Calculated properties

With PBEsol, we obtain for RbHg2ScTe4 [No. 23] (sheared by +2.25% between the [010] and [100] axes) an electron effective mass m* of 0.48 m_e.
Calculations on Cs2LiCrH6 [No. 164] with PBEsol yield an electron effective mass m* of 1.43 m_e.